Simulation summary

NbNi4 (space group I4/m) / HISS / theoretical bandgap energy: 0.00 eV
TaInS2 (space group P-6m2) / TM / atomic volume: 20.3 Å³/atom
La2ZrScGe2 (space group Immm), pressure: 8 GPa / hybrid DFT (HSE06) (remark: without LO-TO splitting) / highest phonon wavenumber at q = 0 (without LO–TO splitting): 274 1/cm
Sn3SiO8 (space group Cmmm) / hybrid DFT (HSE06) / theoretical lowest direct bandgap: 3.164 eV